Computed values

tetragonal LiTaN$_{2}$ (I-42d), with the lattice vectors of LiVN$_{2}$ by HSE06 → lowest ω$_{opt}$(Γ) (< 0 if imaginary) 195.3 cm^-1
SrPd2Au4 (I4/mmm) by PBEsol → lowest ω$_{opt}$(Γ) (< 0 if imaginary) 47.78 cm^-1, ρ$_{ab}$ (phonon-limited, 300 K) 9.812 micro-ohm cm, phonon-limited resistivity along the c axis at 300 K 20.54 micro-ohm cm, dimensionless electron–phonon coupling λ$_{el}$-ph 0.158, average distance an electron travels between collisions at 300 K 19.72 nm
BeAg2SnS4 (I-42m) by LDA → lowest ω$_{opt}$(Γ) (< 0 if imaginary) 53.44 cm^-1
CdCl2-type magnesium chloride, under +3.6% shear between [1-100] and [11-20] by r2SCAN+D3(BJ) → lowest ω$_{opt}$(Γ) (< 0 if imaginary) 158.0 cm^-1